Q: What does r2SCAN+rVV10 give for the reaction H(g) + NH2* → NH* + H2(g) (abstraction by a radical) at a surface Si atom on 4H-SiC(0001) with H on all other sites (co-adsorbed H on an adjacent Si, slab supercell with 0.98 nm² surface area per side) (remark: not checked against measurements)?
A: The energy of reaction between isolated reactants and isolated products is 0.30 eV.

Q: What does ωB97M-V//ωB97X-D3(BJ) give for the gas-phase reaction Ru(C2H5)Cp(CO)2 + B(OH)(OSiH3)2 → Ru(OB(OSiH3)2)Cp(CO)2 + C2H6 (second reactant: a molecular model of boron's hydroxyl; surface modeled: silica) (remark: not checked against measurements)?
A: The enthalpy of the singlet transition state for step 1 of 2 relative to the separated reactants at 298 K is 133.3 kJ/mol.

Q: What does r2SCAN+rVV10 give for acetic acid adsorbed on bare Cu2O(111) (coverage 0.81 per nm², intact)?
A: The closest bonding distance of adsorbate O to surface Cu is 1.85 Å, the H-bond distance (shortest), adsorbate O-H donor, H···O acceptor is 1.44 Å, the largest change in O–H bond distance upon adsorption is 0.087 Å, the largest change in C–O bond distance upon adsorption is -0.065 Å and the largest adsorption-induced change in C-C bond length is -0.004 Å.

Task: estimate the HSE06 on r2SCAN+rVV10 geometries result for Mg-doped tetragonal (P42/nmc) Hf$_{0.5}$Zr$_{0.5}$O$_{2}$ with Mg on 3.12% of cation sites and compensating vacancies on 1.56% of O sites (epitaxially strained to the (111) plane of the polar phase at +1% biaxial strain, in its own lowest-energy orientation, single Zr$_{16}$Hf$_{15}$MgO$_{63}$ SQS) (remark: the same calculation in r2SCAN+rVV10 missed its lab check; the tetragonal cell is distorted, and is tetragonal only on average).
Answer: energy relative to the polar o-phase (Pca2_1) film 31.4 meV per formula unit

Task: estimate the r2SCAN on HSE06 geometries result for N$_{\mathrm{i}}$ in low quartz (SiO$_{2}$) (charge 0, spin 1/2, about C1 symmetry, nucleus: Si with 3 O at 1.60 to 1.61 Å and 1 N at 1.74 Å, 2.41 Å from the atom with the most spin).
Answer: atomic spin population (Voronoi partitioning) 0.011 electrons

Task: estimate the r2SCAN result for V_N defect in the interface region of a-Al$_{2}$O$_{3}$ on a-Si$_{3}$N$_{4}$ (a-Si$_{3}$N$_{4}$ side, 0.2 Å from interface 2, local coordination 2 Al + 2 Si) (remark: one site in one model; a metastable level in HSE06; the defect moves or rebonds away from this site; includes a wider rearrangement of the stack; the same calculation in HSE06 missed its lab check).
Answer: thermodynamic transition level ε(+2/+1) relative to the valence band maximum of amorphous Si$_{3}$N$_{4}$ 0.27 eV

Q: What does rev-vdW-DF2 give for the dissociation step SiBr(a) → Br(a) + Si(a) on a C54-type TiSi$_{2}$(111) slab terminated by Si (remark: this method missed its lab check)?
A: The activation barrier relative to the adsorbed reactant is 0.27 eV.

Q: What does DD-PBE0 give for N on O's site in amorphous InGaZnO4 (cooled at 3 K/ps) (at an O site originally bonded to Ga at 1.88 Å, Zn at 2.02 Å, Zn at 2.10 Å, In at 2.29 Å) (remark: a learned potential made the glass; not checked against measurements, and a related check on crystals missed; a single hole may be bound too weakly; one site in one model; includes a lasting rearrangement of the glass)?
A: The donor ionization energy (+/0) is 0.64 eV and the (+/0) charge transition level above the VBM is 2.89 eV.